[DFT-HSE06] Hf(BH4)4 (P-43m): calculated min. direct gap = 6.74 eV, calculated fundamental gap including spin–orbit effects = 6.71 eV, calculated lowest direct bandgap including spin-orbit interaction = 6.71 eV
[DFT-HSE06] C11H8N2 (Cc, monoclinic): calculated min. direct gap = 3.66 eV, calculated fundamental gap including spin–orbit effects = 3.44 eV
[DFT-HSE06] HfHgLi2F8 (I-4, tetragonal): calculated min. direct gap = 6.29 eV, calculated fundamental gap including spin–orbit effects = 5.88 eV, calculated lowest direct bandgap including spin-orbit interaction = 6.08 eV
[DFT-HSE06] RhCa2F8 (C2/m, monoclinic): calculated min. direct gap = 2.28 eV
[DFT-HSE06] NpSe2S (P2_1/m, monoclinic): calculated min. direct gap = 1.33 eV
[DFT-r2SCAN] sodalite-type Na4Ga3Ge3O12BH4: calculated min. direct gap = 4.37 eV
[DFT-HSE06] TlPbO5As (C2/c, monoclinic): calculated min. direct gap = 3.75 eV, calculated fundamental gap including spin–orbit effects = 3.61 eV, calculated lowest direct bandgap including spin-orbit interaction = 3.69 eV
[DFT-HSE06] Cu2CoF6 (Cc): calculated min. direct gap = 3.18 eV